## otherwise unpassivated InSb(110) surface, reaction AsH3(g) + CH3* → AsH2* + CH4(g) (exchange with a surface group; the molecule's H atom bonds to the surface group's C atom, and the rest of the molecule stays on the surface) at a surface In atom, a neighbouring Sb bears H, 1.80 nm² cell
r2SCAN+rVV10 results
Bader atomic charge Q(In) of the reacting atom in the transition-state structure: 0.72 e
Bader atomic charge Q(C) of the reacting atom in the transition-state structure: -0.41 e
Bader atomic charge Q(As) of the reacting atom in the transition-state structure: 0.28 e
Bader atomic charge Q(H) of the reacting atom in the transition-state structure: 0.14 e

## Os [P63/mmc], Ta migration by the vacancy mechanism, on Os's site, paired with a vacancy of Os
PBEsol on r2SCAN geometries results
remark: the same calculation in r2SCAN missed its lab check on differences between solutes
diffusion activation energy at the equilibrium vacancy concentration: 6.56 eV
activation energy of diffusion at a fixed vacancy concentration: 3.08 eV

## Ta2N [P-3m1], free-standing 0.58 nm diameter [2-1-10] nanowire, 6 atoms per repeat, as Ta4N2
RPBE on rescaled r2SCAN geometries results
remark: this method missed its lab check on elements' work functions
work function: 3.59 eV

## P42/nmc ZrO2 containing 3.12 cation% Mg, compensating O vacancies on 1.56% and further uncompensated O vacancies on 3.12% of the O sites, stress-free, one quasi-random Zr31MgO61 cell
r2SCAN+rVV10 results
remark: not checked against measurements
theoretical band gap (counting any defect levels): 1.06 eV